First-principles data

MACE-MPA-0 (machine-learned potential) gives Mn3SnC (manganese tin carbide) (R-3m, no. 166) (remark: doubtful) a bulk elastic modulus of 97 GPa.

MACE-MPA-0 (machine-learned potential) predicts that ordered NiGe0.5Si0.5 (P2_1/c, no. 14) has a bulk elastic modulus of 148 GPa.

GGA-PBEsol predicts that cubic perovskite lead metastannate (Pm-3m, no. 221) has a bulk elastic modulus of 160 GPa.

Experimentally, InN (wurtzite, P63mc) has a bulk modulus of 140 GPa (X-ray). PBE+D3(BJ) gives zinc-blende indium nitride a bulk elastic modulus of 127 GPa.